[DFT-HSE06] α-Al2O3 (R-3c), C on Al's site next to Zr on Al's site, charge +1, spin 1/2, about C3 symmetry, nucleus: Al with 6 O at 1.77 to 2.21 Å, 3.0 Å from the atom with the most spin, mean of 3 alike (remark: this charge is never the stable one): net spin on the atom (in its Voronoi cell) = 0.003 electrons, net s spin on the atom (in its PAW sphere) = 0.001 electrons, net p spin on the atom (in its PAW sphere) = 0.001 electrons